compound, symmetry, functional, "near-Fermi-level density of states (DOS, window half-width ≈ 0.4 eV) [states/eV per atom]"
LaRu12B6, R-3m, DFT-r2SCAN, 0.708
CoRh3Bi4P4, P1, rev-vdW-DF2, 0.282